DFT results

* In2PBi (I-42d), (110) surface, 8.9 Å film: WC valence band maximum below the vacuum level 4.64 eV
* Cl6Na2Zr (R-3, no. 148), free-standing 2D crystal, 4L: MS-PBEl valence band maximum below the vacuum level 8.15 eV
* (11-20) Lu2Te3 surface (R-3, no. 148), 14.6 Å slab: HSE06 hybrid DFT valence band maximum below the vacuum level 6.12 eV
* Li2TaO3 (C2/m), (010) surface, 4.4 Å film: TASK valence band maximum below the vacuum level 4.50 eV
* (11-20) hexagonal perovskite Cl3CsV surface, 10.8 Å slab: HSE06 hybrid DFT (remark: not the ground state) valence band maximum below the vacuum level 4.68 eV
* Pb3Sn2Se5 (Immm), (010) surface, 9.1 Å film: r2SCAN meta-GGA valence band maximum below the vacuum level 4.41 eV
* (11-20) AsBeLi surface (P63mc, no. 186), 9.6 Å slab: DFT (PBEsol) valence band maximum below the vacuum level 4.01 eV
* tetragonal H4IN, free-standing 2D crystal, layer count 1: HSE06+D3 valence band maximum below the vacuum level 7.38 eV